Task: estimate the HSE06 result for a magnesium interstitial defect in Si (charge +1, spin 1/2, about Td symmetry, nucleus: Mg with 10 Si at 2.50 to 2.78 Å, part of the defect and with the most spin) (remark: probably depends on the cell's size; sensitive to the k-mesh; the isotropic part lacks core polarization).
Answer: A_iso(²⁵Mg) -97.5 MHz and anisotropic ²⁵Mg hyperfine coupling constant b (A∥ = a + 2b) 0.00 MHz

Q: What does HSE06 give for aluminum replacing hafnium adjacent to tantalum replacing hafnium in polar orthorhombic HfO2 in Pca21, No. 29 (in its lowest form at each charge) (remark: not checked against measurements)?
A: The (+1/0) level relative to the valence band maximum is 0.88 eV, the linear pressure coefficient of ε(+1/0) − E_VBM is -3 meV/GPa and the pressure coefficient of E_C − ε(+1/0) is 12 meV/GPa.

Task: estimate the r2SCAN+rVV10 result for the band of the scissor of CH2 bonded to C and O (one mode per cell) at the reacting site after the step O-H* + SiMe3(OEt) → O-SiMe2(OEt)* + CH4 on α-cristobalite SiO2(101) with 4.9 single silanols per nm² (1.6 nm² cell) (remark: such values missed their lab check in r2SCAN+rVV10; the product may have lower forms).
Answer: wave number (harmonic) 1504 cm⁻¹ and ν̃_harm with H replaced by ²H 1111 cm⁻¹

Q: What does optB88-vdW//rev-vdW-DF2 give for the reaction MoO2(acac)2(g) + 3 BH3(g) → Mo(s) + 2 CH2CCHCCH(g) + 3 BH2OH(g) + 3 H2O(g) (acac: acetylacetonate) (remark: this method missed its lab check, putting depositions too far uphill)?
A: The reaction energy from total electronic energies is 4.49 eV, the reaction free energy at 200 °C with each gas at 1 bar is 0.93 eV, the reaction free energy at 300 °C with each gas at 1 bar is 0.20 eV and the reaction free energy at 400 °C with each gas at 1 bar is -0.52 eV.

Q: What does r2SCAN on HSE06 geometries give for zinc replacing aluminum adjacent to a hydrogen interstitial defect in alpha-Al2O3 in R-3c, No. 167 (charge +1, spin 1/2, about C1 symmetry, nucleus: Al with 6 O at 1.84 to 1.95 Å, 1.93 Å from the atom with the most spin) (remark: the sign means little, as η is near 1)?
A: The ²⁷Al quadrupolar coupling constant is 2.95 MHz.

Task: estimate the RPBE//r2SCAN+rVV10 result for the removal of one surface atom as RuF4(g) on F-covered Ru(10-10) at a coverage of 26.2 F atoms/nm², starting from the clean surface (0.92 nm² cell) (remark: not checked against measurements; a rebuilt layer, which a real surface needn't reach; an upper bound; its electronic state is in doubt).
Answer: energy cost of removal at the easiest site found, with any ligands abstracted from the surface 0.35 eV

Q: What does ωB97M-V/SMD//B3LYP-D4 give for the intermediate in the aqueous oxidation of the Si-Ge bond of SiH2(GeH3)-GeH3 (a cluster model of SiGe) by HO2⁻ (2 further explicit waters, etchant at 1 mol/L, multistep oxidation; at this point: adduct)?
A: The WBI of the Si–Ge bond to the leaving group is 0.70, the IAO atomic charge at the Si centre is 0.61 e, the net atomic charge of the leaving Ge from IAO population analysis is -0.03 e and the bond order (Wiberg) of the new Si–O linkage is 0.42.

Task: estimate the HISS result for interstitial N in monoclinic ZrO2 in P21/c (net spin 1 μB at charge +4 and 0 μB at charge +3, in a metastable form at charge +3) (remark: one charge is never the lowest (negative U); this method missed its lab check).
Answer: (+4/+3) level relative to the valence band maximum 1.32 eV and (+4/+3) level's depth below the conduction band minimum 4.81 eV

Q: What does r2SCAN ΔSCF on r2SCAN+rVV10 geometries give for a surface Ti atom (bonded to 4 O, and to 2 F of the adsorbate; 1.2 Å below the adsorbate-free surface's top heavy atom; Ti-O 1.82 to 2.00 Å, Ti-adsorbate F 1.87 to 2.13 Å) beside reacted MoF6 (split into F4MoO (with O from the slab, on O and Ti) and 2 × F (on Ti)) on clean rutile TiO2(110) surface (coverage 0.87 per nm²) (remark: its lab check passed, but had no case like this; other products may be lower; less sure for a transition metal in a compound)?
A: The ΔBE_initial(Ti 2p3/2) vs. substrate peak is 0.34 eV.

Q: What does B3LYP-D4/C-PCM give for the aqueous oxidation of the Ge-H bond of GeH2(GeH3)-H (a cluster model of germanium) by peracetic acid with HF (3 further explicit waters, etchant at 1 mol/L, its parts already together, one-step oxidation) (remark: this method missed its lab check; B3LYP-D4 and ωB97M-V disagree, so the saddle may be misplaced; ωB97M-V's barriers for Ge and SiGe are far above those from measured etch rates)?
A: The free-energy increase ΔG at 25 °C between the two states identified by ωB97M-V as setting the barrier is 90.1 kJ/mol.

Q: What does ωB97M-V/C-PCM//B3LYP-D4 with no outer waters give for the aqueous equilibrium [As(HPO4)(OH)4]⁻ + H3PO4 ⇌ [As(H2PO4)2(OH)4]⁻ (ligand, in any protonation state: phosphate) (remark: not checked against measurements, and ωB97M-V/SMD's mean absolute error on binding constants is 9.3 log units)?
A: The base-10 logarithm of the equilibrium constant at 25 °C is 4.5.

Q: What does r2SCAN give for the Cu_Ir + N_i defect complex in Ir in Fm-3m, No. 225 (108-site supercell, 4.25 Å apart, sharing 1 host neighbour, N beside 4 Ir)?
A: The relaxation volume difference ΔΩ_rel (pair minus sum of isolated defects) is -0.3 Å^3, the maximum host-atom displacement is 0.31 Å, the net Bader charge of copper is 0.39 e, the shortest Cu-Ir interatomic distance is 2.54 Å, the displacement of Cu from the ideal lattice site is 0.10 Å and the net Bader charge of nitrogen is -0.84 e.

Task: estimate the ωB97X-D3(BJ) result for the gas-phase protolysis SiH2I2 + CH3CH(CH3)OH → SiHI2OCH(CH3)2 + H2.
Answer: S(TS) − S(separated reactants) at 298 K and 1 bar on the singlet spin surface -182.4 J/(mol K) and ZPVE term in the enthalpy barrier for the singlet channel with respect to infinitely separated reactants -6.1 kJ/mol

Q: What does harmonic transition-state theory on r2SCAN+rVV10//rev-vdW-DF2 give for the reaction Ti(CH3)Cl3* → Ti(CH2)Cl3* + H* on Si-terminated C54-TiSi2(111) precovered with 5.9 I per nm² (1.36 nm² cell) (remark: the same calculation in rev-vdW-DF2 missed its lab check on clean surfaces' barriers; an adsorbed state may be short-lived; the layer has a lower arrangement that the search missed; the surface itself rearranges; may be too fast, as any rise to the separated fragments isn't counted)?
A: The log10 of the forward rate constant in s⁻¹ at 200 °C is -7.2, the log10 of the forward rate constant in s⁻¹ at 300 °C is -3.9 and the log10 of the forward rate constant in s⁻¹ at 400 °C is -1.6.

Task: estimate the rev-vdW-DF2 result for RhCl(CO)2 adsorbed on CO-precovered Rh(211) with 7.5 CO per nm² (1.07 nm² cell) (remark: this method missed its lab check on clean surfaces; an adsorbed state may be short-lived; it may split as it lands).
Answer: weakening of adsorption relative to the clean surface (positive if weaker) 0.89 eV

Q: What does RPBE//rev-vdW-DF2 give for AlCl on Al/Rh-terminated RhAl(110) at an AlCl precoverage of 4.9 per nm² (1.01 nm² cell) (remark: the same calculation in rev-vdW-DF2 missed its lab check on clean surfaces)?
A: The energy of adsorption (negative = exothermic) is -2.18 eV and the weakening of adsorption relative to the clean surface (positive if weaker) is 0.49 eV.

Task: estimate the r2SCAN+rVV10 with HSE06 band edges result for Nb on Pb's site in rock-salt PbSe in Fm-3m (with the pure elements as reservoirs) (remark: not checked against measurements).
Answer: formation energy (E_F = E_g/2) 0.20 eV and lowest-formation-energy charge state at midgap 3 e

Task: estimate the LAK on r2SCAN geometries result for a Zn atom (bonded to 3 O; 3.08 Å from the defect) at interstitial H (charge +1; as a hydroxyl; nearest metals Zn at 2.4 Å, Zn at 2.4 Å, In at 2.5 Å, In at 2.6 Å and In at 2.7 Å) in amorphous 2:1:3 indium-gallium-zinc oxide (remark: such values missed their lab check; a learned potential made the glass).
Answer: QCC C_Q for Zn-67 49.1 MHz

Q: What does rev-vdW-DF2 give for the band of the skeletal bend at N bonded to two C and Ga (mixed with the Ga-N stretch of N bonded to two C and Ga; skeletal bend at Ga bonded to four N; one mode per cell) at the reacting site after the step SiMe3(NMe2) → SiMe3* + NMe2* on bare GaN(10-10) (1.0 nm² cell) (remark: the product may have lower forms)?
A: The wave number (harmonic) is 345 cm⁻¹.

Q: What does r2SCAN give for an In atom (bonded to 5 O at 2.07 to 2.26 Å) in amorphous 4:1:1 indium-gallium-zinc oxide (defect-free, quenched sample 7) (remark: such values missed their lab check, which had only other elements; a learned potential made the glass)?
A: The ¹¹⁵In quadrupolar coupling constant C_Q is -138 MHz and the asymmetry parameter η of the electric field gradient tensor is 0.25.

Q: What does PBEsol (partly with r2SCAN force constants) + T-matrix and Boltzmann transport give for tantalum replacing aluminum in AlN (charge +1, 1 unpaired electron, no free-carrier scattering, 1e20 defects/cm³, averaged over directions) (remark: the same calculation in r2SCAN missed its lab check on dopants that give free carriers; the defect's scattering is probably a little low; leaves out scattering by the defect's spin or reorientation; from a small supercell, whose images affect the defect strongly; the force constants are rough; sensitive to a small gap between the defect's levels)?
A: The lattice thermal conductivity at 300 K with defect scattering from force-constant changes only is 153 W/m-K.

Task: estimate the r2SCAN on r2SCAN+rVV10 geometries result for a surface Zn atom (bonded to 3 O, and to O of the adsorbate; level with the adsorbate-free surface's top heavy atom) beside the adsorbed product of the step MeOH → OMe* + H* (MeOH dissociates at a bond to H) on bare wurtzite ZnO(10-10) surface (coverage 0.75 per nm²) (remark: the product may have lower forms).
Answer: Bader charge on Zn in the ground state 1.30 e and atoms-in-molecules (AIM) charge on Zn with the core vacancy present and its charge counted 1.87 e

Q: What does r2SCAN on HSE06 geometries give for iridium replacing silicon in β-Si3N4 (charge 0, spin 1/2, about Cs symmetry, nucleus: Si with 4 N at 1.71 to 1.72 Å, 3.14 Å from the atom with the most spin) (remark: the isotropic part lacks core polarization)?
A: The ²⁹Si isotropic hyperfine coupling constant is -12.8 MHz and the ²⁹Si dipolar hyperfine coupling T (A∥ = a_iso + 2T) is -1.73 MHz.

Q: What does RPBE//rev-vdW-DF2 give for the reaction Cu(P(CH3)3)Cp(g) + 1/3 NH3(g) → Cu(s) + CpH(g) + P(CH3)3(g) + 1/6 N2(g) (remark: this method missed its lab check, putting depositions too far uphill)?
A: The reaction energy from total electronic energies is -0.10 eV, the reaction free energy at 200 °C with each gas at 1 bar is -0.69 eV, the reaction free energy at 300 °C with each gas at 1 bar is -0.79 eV and the reaction free energy at 400 °C with each gas at 1 bar is -0.89 eV.